DFT results

W2Mo2Se6TeS, 2D sheet
functional: GGA-PBEsol
remark: doubtful
electron affinity: 3.80 eV

rhombohedral Zn2SnGeO6 (R3, #146)
functional: rigid-ion Morse (force field)
bulk modulus: 165 GPa

Hf2Zr3CN4 (Cm), neutral Zr vacancy (site 1 of 3), 30-atom cell, from the pure elements
functional: DFT-LDA
remark: doubtful: it includes the strain energy of another functional's geometry
defect formation energy: 6.22 eV

orthorhombic Ag6SiSb (Pmm2, #25)
functional: GGA-PBEsol
density of states within about 0.4 eV of the Fermi level: 0.253 states/eV per atom

Mg2GeSiN4 (Pc), S substituting for N (site 1 of 4), 1 in 16
functional: GGA-PBE
calculated widest gap near the Fermi level: 2.653 eV
calculated gap between filled and empty levels: 0.000 eV

CsK3Br4 (Im-3m)
functional: HSEsol
calculated widest gap near the Fermi level: 4.859 eV
calculated gap between filled and empty levels: 4.859 eV

TiSiN2O (P21)
functional: DFT-LDA
static permittivity: 8.9

sellaite (MgF2), (001) slab, 7.6 Å thin film
functional: HSE06+D3(BJ)
ionization potential: 9.46 eV